Within r²SCAN+rVV10, a gain peak (mostly the O-H stretch of weakly hydrogen-bonded OH bonded to Si) in the infrared difference spectrum (after less before, reacting groups only, field normal to the surface, 20 cm-1 line width) of the step O-H* + SiMe3Cl → O-SiMe2Cl* + CH4 on amorphous SiO2 with 4.1 OH per nm² (1.5 nm² cell) (remark: not checked against measurements; one small patch, and a learned potential made the glass; the product may have lower forms) is found to have an infrared intensity gained (per cell, as that of one line of the same height) of 12 km/mol. A gain peak (mostly the bend of NH bonded to two Si; the higher in wavenumber of 2 such) in the infrared difference spectrum (after less before, reacting groups only, field normal to the surface, 20 cm-1 line width) of the step N-H* + Si(nPr)Cl3 → N-Si(nPr)Cl2* + HCl on NH₂/NH-terminated β-Si₃N₄(0001) (6.0 NH₂ nm⁻², 6.0 NH nm⁻²) (simulation cell of 1.5 nm²) was studied in r²SCAN+rVV10 (remark: not checked against measurements; the product may have lower forms), where its infrared intensity gained (per cell, as that of one line of the same height) equals 90 km/mol. Within r²SCAN+rVV10, a gain peak (mostly the antisymmetric C-H stretch of CH2 bonded to C and N) in the infrared difference spectrum (after less before, reacting groups only, field normal to the surface, 20 cm-1 line width) of the step Ge-H* + Hf(NEtMe)4 → Ge-Hf(NEtMe)3* + HNEtMe on (2×1)-reconstructed Ge(100) surface with each dimer atom capped by a single H (simulation cell of 1.3 nm²) (remark: not checked against measurements; this method's intensities are noisy on Si and Ge, and weak ones by twofold or more; the product may have lower forms) is found to have an infrared intensity gained (per cell, as that of one line of the same height) of 26 km/mol. Within r²SCAN+rVV10, a gain peak (mostly the Si-H stretch of SiH bonded to Ge and two Si) in the infrared difference spectrum (after less before, reacting groups only, field normal to the surface, 20 cm-1 line width) of the step SiH2* → SiH* + H* (bridging neighbouring atoms of two dimers in one row (Si and Ge)) on otherwise clean Si(001)-2×1 (2.4 nm² cell) (remark: not checked against measurements; this method's intensities are noisy on Si and Ge, and weak ones by twofold or more; the product may have lower forms) is found to have an infrared intensity gained (per cell, as that of one line of the same height) of 3.5 km/mol. Within r²SCAN+rVV10, a gain peak (mostly the O-H stretch of hydrogen-bonded OH bonded to two Hf) in the infrared difference spectrum (after less before, reacting groups only, field normal to the surface, 20 cm-1 line width) of the step O-H* + HfCl4 → O-HfCl3* + HCl on hydroxylated monoclinic HfO2(-111), with 2.3 terminal OH and 2.3 bridging OH per nm² (1.3 nm² cell) (remark: not checked against measurements; the product may have lower forms) is found to have an infrared intensity gained (per cell, as that of one line of the same height) of 28 km/mol. A gain peak (mostly the wag of CH2 bonded to C and S) in the infrared difference spectrum (after less before, reacting groups only, field normal to the surface, 20 cm-1 line width) of the step EtSH → SEt* + H* (EtSH dissociates at a bond to H) on Cu(111) (clean) (simulation cell of 0.9 nm²) was studied in r²SCAN+rVV10 (remark: not checked against measurements; the product may have lower forms), where its infrared intensity gained (per cell, as that of one line of the same height) equals 10 km/mol. Within r²SCAN+rVV10, a gain peak (mostly the C-H stretch of CH3 bonded to N; the highest in wavenumber of 4 such) in the infrared difference spectrum (after less before, reacting groups only, field normal to the surface, 20 cm-1 line width) of the step Hf(NMe2)4 → Hf(NMe2)3* + NMe2* on bare Ru(0001) (1.0 nm² cell) (remark: not checked against measurements; the product may have lower forms) is found to have an infrared intensity gained (per cell, as that of one line of the same height) of 1.6 km/mol. A gain peak (mostly the antisymmetric C-H stretch of CH3 bonded to Si) in the infrared difference spectrum (after less before, reacting groups only, field normal to the surface, 20 cm-1 line width) of the step O-H* + SiMe3(NMe2) → O-SiMe3* + HNMe2 on hydroxylated MgO(111), with 13.1 bridging OH per nm² (simulation cell of 0.9 nm²) was studied in r²SCAN+rVV10 (remark: not checked against measurements; the product may have lower forms), where its infrared intensity gained (per cell, as that of one line of the same height) equals 37 km/mol. A gain peak (mostly the symmetric C-H stretch of CH3 bonded to N) in the infrared difference spectrum (after less before, reacting groups only, field normal to the surface, 20 cm-1 line width) of the step O-H* + SiMe2(NMe2)2 → O-SiMe2(NMe2)* + HNMe2 on hydroxylated (0001) surface of α-Al₂O₃ at a bridging OH coverage of 15.3 nm⁻² (simulation cell of 1.4 nm²) was studied in r²SCAN+rVV10 (remark: not checked against measurements; the product may have lower forms), where its infrared intensity gained (per cell, as that of one line of the same height) equals 150 km/mol. Within r²SCAN+rVV10, a gain peak (mostly the antisymmetric deformation of CH3 bonded to Si) in the infrared difference spectrum (after less before, reacting groups only, field normal to the surface, 20 cm-1 line width) of the step C-H* + SiMe3(NMe2) → C-SiMe3* + HNMe2 on diamond(111), with one H on each top C atom (0.9 nm² cell) (remark: not checked against measurements; the product may have lower forms) is found to have an infrared intensity gained (per cell, as that of one line of the same height) of 4.9 km/mol. A gain peak (mostly the symmetric N-H stretch of weakly hydrogen-bonded NH2 bonded to Al) in the infrared difference spectrum (after less before, reacting groups only, field normal to the surface, 20 cm-1 line width) of the step N-H* + HfCl4 → N-HfCl3* + HCl on AlN(10-10), with one NH2 on each top Al and one H on each top N (0.9 nm² cell) was studied in r²SCAN+rVV10 (remark: not checked against measurements; noisy force constants; the product may have lower forms), where its infrared intensity gained (per cell, as that of one line of the same height) equals 11 km/mol.